Calculated properties

| formula | symmetry | system | theory | remark | result |
|---|---|---|---|---|---|
| Cd$_{6}$MgS$_{8}$Zn | P-42m, no. 111 | - | DFT (r2SCAN) | - | harmonic mean of the directional hole effective masses 0.429 m₀ |
| C$_{10}$H$_{18}$Br$_{2}$N$_{4}$S$_{2}$Sn | P-1, no. 2 | uniaxial strain ε = -1.2% along [010] | rVV10 | doubtful: the cell's symmetry or starting geometry may have kept it from a lower structure | harmonic mean of the directional hole effective masses 4.197 m₀; energy difference ΔE with respect to the unstrained lattice 0.140 meV atom⁻¹ |
| Al$_{2}$Mg$_{2}$Se$_{5}$ | P-3m1, no. 164 | +1.5% shear, axes [1-100] and [0001] | r2SCAN+D3(BJ) | - | harmonic mean of the directional hole effective masses 0.801 m₀; energy difference ΔE with respect to the unstrained lattice 0.204 meV atom⁻¹; shear stress τ 0.191 GPa |
| As$_{3}$Ba | P2$_{1}$/c, no. 14 | using the BaP$_{3}$ cell parameters | DFT (r2SCAN) | - | harmonic mean of the directional hole effective masses 0.883 m₀; median optical transition energy 3.529 eV |